Calculated properties

Calculations on a 2D form of Ga6Te3Se2S with DFT-r2SCAN (remark: doubtful) yield an electron affinity of 3.97 eV. With DFT (LDA), we obtain for a sheet of Sn2S3Se (+3% uniaxial strain along a shortest lattice vector) an electron affinity of 5.64 eV. Calculations on a 2D form of ZrS2 (biaxial in-plane strain ε = +0.75%) with HSEsol yield an electron affinity of 5.03 eV. Calculations on a 2D form of HfZrSnSe6 with r2SCAN+SOC yield an electron affinity of 5.71 eV. Calculations on a 2D form of GeSc2Te4 with WC yield an electron affinity of 4.54 eV. Calculations on a 2D form of BN with DFT-HSE06 yield an electron affinity of 0.95 eV. Calculations on a 2D form of ordered CdSe0.5Te0.5 with RPBE yield an electron affinity of 4.66 eV. Calculations on a sheet of Bi2Te3 (+3% uniaxial strain along a shortest lattice vector, other dimensions held) with RPBE+D3 yield an electron affinity of 4.47 eV. With DFT-PBE, we obtain for a 2D form of WSeTe (remark: doubtful) an electron affinity of 3.20 eV. Calculations on a sheet of Sb3GaSe4Te2 (+1.5% biaxial strain in its plane) with PBE0@PBE (remark: doubtful) yield an electron affinity of 4.28 eV. With DFT-r2SCAN, we obtain for a sheet of WMoSe4 an electron affinity of 5.16 eV. With HSE06@PBE, we obtain for a 2D form of Sb4S3SeTe2 (uniaxially strained in-plane by -2.4%, normal to a shortest lattice vector) (remark: doubtful) an electron affinity of 4.19 eV. With WC, we obtain for a sheet of Bi2S3 (-1% biaxial strain in its plane) an electron affinity of 5.49 eV. With HSE06@PBE, we obtain for a sheet of Bi3InTe6 (remark: doubtful) an electron affinity of 4.69 eV. Calculations on a 2D form of Bi2SeTe2 (uniaxially strained in-plane by +2%, normal to a shortest lattice vector) with HSE06@PBE (remark: doubtful) yield an electron affinity of 4.83 eV. With HSE06@PBE, we obtain for a 2D form of PbHgBr4 (constrained to the CdHgBr4 lattice) an electron affinity of 4.31 eV. With HSE06@PBE, we obtain for a sheet of Sn3PbO4 (-0.8% uniaxial strain in its plane, at right angles to a shortest lattice vector) (remark: doubtful) an electron affinity of 2.44 eV. With HSE06@PBE, we obtain for a 2D form of W3S4Se2 (remark: doubtful) an electron affinity of 3.00 eV. Calculations on a 2D form of SnGeSb4Te8 with SCAN yield an electron affinity of 4.20 eV. With AM05, we obtain for a 2D form of BiScSeTe2 an electron affinity of 4.65 eV. Calculations on a 2D form of Pb3GeSSe2Te (-0.75% uniaxial strain along the shortest lattice vector) with DFT-PBEsol (remark: doubtful) yield an electron affinity of 3.66 eV. Calculations on a sheet of W3MoS8 (+2% uniaxial strain in its plane, at right angles to a shortest lattice vector) with HSE06@PBE yield an electron affinity of 3.66 eV. With DFT-r2SCAN, we obtain for a 2D form of MoSSe (remark: doubtful) an electron affinity of 4.37 eV. With DFT-PBE, we obtain for a 2D form of Hf2TiSnS8 (biaxial in-plane strain ε = +0.8%) an electron affinity of 5.79 eV.